transition-state theory with Eckart tunneling on PBE0-D3(BJ)//ωB97X-D3(BJ) run on gas-phase protolysis InCp + HCOOH → In(HCOO) + CpH (remark: the same calculation in ωB97M-V missed its lab check on rates) finished: log10 of the rate constant in cm³ molecule⁻¹ s⁻¹ (100 °C, high-pressure limit) = -18.7, log10 of the rate constant in cm³ molecule⁻¹ s⁻¹ (200 °C, high-pressure limit) = -17.7, log10 of the rate constant in cm³ molecule⁻¹ s⁻¹ (300 °C, high-pressure limit) = -17.1, log10 of the rate constant in cm³ molecule⁻¹ s⁻¹ (400 °C, high-pressure limit) = -16.5
rev-vdW-DF2 run on AlHBr2* → AlHBr* + Br* on the Al-terminated Al3Ta(110) surface (remark: this method missed its lab check) finished: activation barrier from the adsorbed reactant = 0.66 eV, energy of the transition state relative to the gas-phase reactant = -1.69 eV